{"compound": "Ag₂PdPt", "space_group": "P6₃/mmc", "method": "r2SCAN", "absorption of a small sphere in water (400 to 700 nm) [μm²/μm³]": 21, "absorption of a small sphere in water (700 to 1350 nm) [μm²/μm³]": 4.6}
{"compound": "Ba₃Bi₃Sn₂", "space_group": "C2/m", "method": "r²SCAN+rVV10", "absorption of a small sphere in water (400 to 700 nm) [μm²/μm³]": 15, "absorption of a small sphere in water (700 to 1350 nm) [μm²/μm³]": 5.8}